Simulation summary

BaAl2Sb2O7 (space group R32), at 300 K by r2SCAN -> lattice component of thermal conductivity (κl) 2.8 W m-1 K-1, lattice thermal conductivity κ_pure of isotopically pure material 2.8 W m-1 K-1, phonon thermal conductivity for a grain size of 100 nm 2.2 W m-1 K-1, lattice contribution to the thermal diffusivity 1.6 mm²/s, CV per unit volume 1.78 MJ/(m³ K), specific-heat-weighted anharmonic phonon linewidth in percent of frequency 2.1
CuIn5Se8 (space group P-42m), T = 300 K by r2SCAN+rVV10 -> phonon thermal conductivity along the a axis 3.5 W m-1 K-1, lattice thermal conductivity along the b axis 3.5 W m-1 K-1, LTC along the c-axis 2.8 W m-1 K-1